DFT results

Sn on Ga's site in zinc-blende GaAs in F-43m (charge +1) was studied in r²SCAN, where its distance between Sn and its 4 nearest As neighbours equals 2.60 Å and its spring constant along the Sn–As axis for each of the 4 nearest As atoms equals 6.8 eV/Å².